Q: What does r2SCAN+rVV10 give for P63/mmc Na3P(0001) on R-3c Al2O3(0001)?
A: The W<sub>sep</sub> is 2.37 J/m², the minimum distance across the interface d<sub>min</sub> is 2.27 angstrom and the interface dipole is -2.14 eV.

Q: What does r2SCAN meta-GGA give for an Ag/Ge(110) Schottky junction?
A: The interfacial energy per unit area (γ<sub>int</sub>) is 0.832 J/m².

Q: What does HSE06 with r2SCAN's spin-orbit shift give for a MoTe<sub>2</sub>/GaTe van der Waals heterostructure?
A: The calculated band gap of GaTe is 2.11 eV and the calculated band gap of MoTe<sub>2</sub> is 1.37 eV.

Experimentally, Sc2O3 (Ia-3) has an electronic permittivity of 4 (from n squared).
Q: What does r2SCAN meta-GGA give for B-type Sc2O3 [C2/m]?
A: The electronic part of the relative permittivity at the r²SCAN level is 4.63.

Task: estimate the r2SCAN+rVV10 result for GdVO<sub>4</sub>(100)/RbCl(110).
Answer: W<sub>sep</sub> 0.657 J/m², minimum distance across the interface d<sub>min</sub> 2.54 angstrom and interface dipole 1.67 eV

Task: estimate the r2SCAN meta-GGA result for Cu3FeS4 [I-42m].
Answer: bulk modulus B 85 GPa

Q: What does r2SCAN+rVV10 give for Fm-3m AgBr(110) on F-43m GaAs(110), fit 2?
A: The W<sub>sep</sub> is 0.975 J/m², the minimum distance across the interface d<sub>min</sub> is 2.48 angstrom and the interface dipole is 0.388 eV.

Task: estimate the HSE06 + SOC result for Al<sub>0.125</sub>In<sub>0.875</sub>As/Ga<sub>0.375</sub>Al<sub>0.625</sub>Sb, strained to AlSb (001).
Answer: band offset CBM(Al<sub>0.625</sub>Ga<sub>0.375</sub>Sb) − CBM(In<sub>0.875</sub>Al<sub>0.125</sub>As) 1.24 eV, band offset VBM(In<sub>0.875</sub>Al<sub>0.125</sub>As) − VBM(Al<sub>0.625</sub>Ga<sub>0.375</sub>Sb) -0.303 eV, calculated band gap of Al0.125In0.875As 0.349 eV and calculated band gap of Ga0.375Al0.625Sb 1.29 eV

Task: estimate the r2SCAN+rVV10 result for AgLaOS(001)/LaSeF(10-10).
Answer: W<sub>sep</sub> 1.56 J/m², minimum distance across the interface d<sub>min</sub> 2.63 angstrom and interface dipole 0.323 eV

Task: estimate the r2SCAN with HSE06 band edges result for the Al<sub>2</sub>O<sub>3</sub>–MnNb interface (remark: a learned potential made the glass; doubtful).
Answer: φ<sub>Bp</sub> 4.45 eV

Q: What does r2SCAN+rVV10 with HSE06 band edges give for GeS(100)/TiO<sub>2</sub>(100) [P4<sub>2</sub>/mnm], lattice match 2?
A: The band offset VBM(GeS) − VBM(TiO<sub>2</sub>) is 2.75 eV and the band offset CBM(GeS) − CBM(TiO<sub>2</sub>) is 1.06 eV.

Task: estimate the r2SCAN+rVV10 result for ScPdSb(100)/tetragonal BaTiO<sub>3</sub>(100).
Answer: W<sub>sep</sub> 1.14 J/m², minimum distance across the interface d<sub>min</sub> 1.97 angstrom and interface dipole -0.118 eV

Task: estimate the r2SCAN+rVV10 with HSE06 band edges result for I-42m NiSi3P4(100) on I4/mmm Ca4As2O(001).
Answer: band offset VBM(NiSi<sub>3</sub>P<sub>4</sub>) − VBM(Ca<sub>4</sub>As<sub>2</sub>O) 0.241 eV and band offset CBM(NiSi<sub>3</sub>P<sub>4</sub>) − CBM(Ca<sub>4</sub>As<sub>2</sub>O) -0.706 eV

Q: What does r2SCAN+rVV10 give for BaCu<sub>2</sub>S<sub>2</sub>(101)/Si(111)?
A: The W<sub>sep</sub> is 2.15 J/m², the minimum distance across the interface d<sub>min</sub> is 2.23 angstrom and the interface dipole is -0.745 eV.

Task: estimate the r2SCAN+rVV10 result for HfO<sub>2</sub>(001) [Pbca]/Rb<sub>2</sub>TeCl<sub>6</sub>(100), lattice match 2.
Answer: W<sub>sep</sub> 0.475 J/m², minimum distance across the interface d<sub>min</sub> 2.60 angstrom and interface dipole 3.41 eV

Task: estimate the r2SCAN meta-GGA result for the (010) orthorhombic NTi<sub>4</sub> surface [Cmmm].
Answer: surface energy γ 2.21 J/m²

Q: What does r2SCAN+rVV10 give for Bi<sub>3</sub>Se<sub>4</sub>(0001)/hexagonal NbN(10-11)?
A: The W<sub>sep</sub> is 2.67 J/m², the minimum distance across the interface d<sub>min</sub> is 2.61 angstrom and the ΔΦ (Bi<sub>3</sub>Se<sub>4</sub> relative to NbN) is 1.23 eV.

Q: What does r2SCAN+rVV10 give for ZrS<sub>3</sub>(001)/CuAlS<sub>2</sub>(110), lattice match 2?
A: The W<sub>sep</sub> is 0.167 J/m², the minimum distance across the interface d<sub>min</sub> is 2.56 angstrom and the interface dipole is -0.659 eV.

Task: estimate the r2SCAN+rVV10 with HSE06 band edges result for a Zr<sub>2</sub>Ni(101) contact to K<sub>3</sub>OI(100) (remark: this method failed a lab check: a barrier's change between two metals on one substrate).
Answer: φ<sub>Bn</sub> -0.189 eV and φ<sub>Bp</sub> 2.54 eV

Q: What does a dielectric-dependent hybrid + SOC give for β-AlGaO<sub>3</sub>/β-Ga<sub>2</sub>O<sub>3</sub>, strained to β-Ga<sub>2</sub>O<sub>3</sub> (001)?
A: The band offset CBM(β-Ga<sub>2</sub>O<sub>3</sub>) − CBM(β-AlGaO<sub>3</sub>) is -0.863 eV, the calculated band gap of β-AlGaO<sub>3</sub> is 6.04 eV and the calculated band gap of β-Ga<sub>2</sub>O<sub>3</sub> is 5.04 eV.

Task: estimate the dielectric-dependent PBE0 result for 4H-SiC covered by SiO<sub>2</sub> (remark: a learned potential made the glass).
Answer: calculated insulator bandgap E<sub>g</sub> 9.83 eV

Task: estimate the r2SCAN with HSE06 band edges result for a La/InP(110) Schottky junction (remark: this method failed a lab check: a barrier's change between two contacts on one III–V crystal; this method failed a lab check: a barrier's change between two nitrides or other such compounds on Si or Ge).
Answer: φ<sub>Bn</sub> 0.0816 eV and φ<sub>Bp</sub> 1.25 eV

Task: estimate the r2SCAN+rVV10 result for C2/m As2Te3(001) on P4/nmm TmOI(001).
Answer: W<sub>sep</sub> 0.233 J/m², minimum distance across the interface d<sub>min</sub> 3.70 angstrom and interface dipole 0.186 eV

Q: What does r2SCAN+rVV10 give for Nb<sub>5</sub>Se<sub>4</sub>(100)/Al<sub>2</sub>TiO<sub>5</sub>(010), lattice match 3?
A: The minimum distance across the interface d<sub>min</sub> is 2.24 angstrom and the interface dipole is -0.647 eV.

Q: What does r2SCAN+rVV10 give for I41/amd TiO2(112) on I-4 Cu2ZnSnS4(001), fit 3?
A: The W<sub>sep</sub> is 0.497 J/m² and the minimum distance across the interface d<sub>min</sub> is 1.99 angstrom.

Q: What does r2SCAN meta-GGA give for orthorhombic AlO<sub>6</sub>Y<sub>3</sub> [Cmc2<sub>1</sub>]?
A: The bulk modulus B is 152 GPa.

Q: What does r2SCAN+rVV10 give for brenkite (CCa<sub>2</sub>F<sub>2</sub>O<sub>3</sub>)?
A: The net spin moment is 0.00 Bohr magnetons per atom.

Q: What does a dielectric-dependent hybrid + SOC give for β-Ga1.25Al0.75O3/β-Ga1.5Al0.5O3, strained to β-Ga1.25Al0.75O3 (−201) (remark: this method failed a lab check: barrier for holes)?
A: The band offset VBM(β-Ga1.25Al0.75O3) − VBM(β-Ga1.5Al0.5O3) is -0.0888 eV.

Task: estimate the r2SCAN+rVV10 with HSE06 band edges result for a Fe<sub>2</sub>B(001) contact to Sr<sub>4</sub>As<sub>2</sub>O(001) (remark: this method failed a lab check: a barrier's change between two metals on one substrate).
Answer: φ<sub>Bn</sub> 0.234 eV and φ<sub>Bp</sub> 1.51 eV

Task: estimate the r2SCAN+rVV10 result for BaAg<sub>5</sub>(0001)/MoSe<sub>2</sub>(0001).
Answer: minimum distance across the interface d<sub>min</sub> 2.77 angstrom and interface dipole -0.161 eV

Q: What does r2SCAN+rVV10 with HSE06 band edges give for an IrO<sub>2</sub>(110) contact to Cu<sub>2</sub>CdSiS<sub>4</sub>(110) (remark: this method failed a lab check: a barrier's change between two metals on one substrate)?
A: The φ<sub>Bn</sub> is 1.41 eV and the φ<sub>Bp</sub> is 0.947 eV.

Task: estimate the r2SCAN+rVV10 result for Ti<sub>2</sub>GaN(0001)/TiC(100).
Answer: W<sub>sep</sub> 4.28 J/m², minimum distance across the interface d<sub>min</sub> 2.18 angstrom and ΔΦ (Ti<sub>2</sub>GaN relative to TiC) 0.312 eV